First-principles data

formula & space group & method & result \\
\hline
Li$_{2}$CdGeBr$_{6}$ & R3 & r2SCAN+rVV10 & electron DOS effective mass 2.5 m₀; effective density of states in the conduction band at room temperature 9.9e+19 cm⁻³; energy difference between the first and second conduction bands 1.05 eV; m$_{h}$* 2.4 m₀; density-of-states mass m$_{d}$* for holes 7.2 m₀; VB effective density of states at room temperature 4.8e+20 cm⁻³ \\
SrGa2SnO6 & R-3 & r2SCAN shifted to the HSE06 gap & ordinary refractive index at 589 nm 1.82; index of refraction along c at a wavelength of 589 nm 1.76 \\
YPdSi$_{3}$ & P2/m & DFT-r2SCAN & average partial charge on yttrium by Bader partitioning 1.71 e; average partial charge on palladium by Bader partitioning -1.35 e; average partial charge on silicon by Bader partitioning -0.12 e \\
Rh$_{2}$PtZn$_{3}$ & P$\bar{3}$m1 & DFT-r2SCAN & g(E$_{F}$) 0.34 per eV per atom \\
Mg$_{2}$RhAu & P4/mmm & DFT-r2SCAN & plasma energy 5.30 eV; Fermi velocity v$_{F}$ (rms) 8.12 ×10⁵ m/s; product of electrical resistivity ρ and carrier mean free path λ 15.4 ×10⁻¹⁶ Ω m²; ω$_{p}$,min 5.21 eV; ħω_p (max) 5.35 eV; ρλ product along the best axis 14.9 ×10⁻¹⁶ Ω m² \\
TiFeCuGa & F$\bar{4}$3m & DFT-r2SCAN & absorption cross section per unit volume of a small sphere in water from 400 to 700 nm 12 μm²/μm³; absorption cross section per unit volume of a small sphere in water from 700 to 1350 nm 6.2 μm²/μm³ \\
Tl2BaThS4 & P2/m & DFT-r2SCAN & r²SCAN energy gap without spin-orbit interaction 1.79 eV \\
CuPd4Se8 & R-3m & DFT-r2SCAN & unscreened free-carrier plasma energy ħω_p 3.02 eV; minimum principal-axis bare plasma energy ħω_p,min 2.69 eV; lowest volume plasmon energy E$_{p}$ 19.14 eV; plasmonic quality factor −ε$_{1}$/ε$_{2}$ at 633 nm 0.16; solar absorptance of an opaque sample 44 %; T$_{lum}$ (film thickness 10 nm) 25 % \\
double perovskite Sr$_{2}$YBiO$_{6}$ & - & DFT-r2SCAN & r²SCAN energy gap without spin-orbit interaction 2.80 eV \\
Rb2PtS2 & Immm & r2SCAN+rVV10 & electron effective mass along a 0.43 m₀; electron effective mass along the b axis 0.95 m₀; electron m* (∥ c) 11 m₀ \\
K$_{4}$La$_{3}$ScS$_{8}$ & R$\bar{3}$m & r2SCAN+rVV10 & ΔH$_{f}$ -2.14 eV atom⁻¹ \\
Y$_{4}$NiCr$_{3}$O$_{12}$ & P$\bar{1}$ & r2SCAN+U & ΔH$_{f}$ -3.05 eV atom⁻¹ \\